First-principles data

Task: estimate the LDA on rescaled PBEsol geometries result for the step edge parallel to [-12-10] (vicinal tilt toward (0001)) between (10-11) terraces of hexagonal Co (P63/mmc) ((30-34) vicinal slab, no reconstruction, step height 1 layer, terrace width 14.5 Å, short first interlayer spacing on the terrace, lowest-energy step-edge termination (PBEsol), minimum coordination number 7 at Co) (remark: such dipoles came out smaller than the few measured ones).
Answer: step dipole per period along the edge (positive values lower the work function) 0.132 D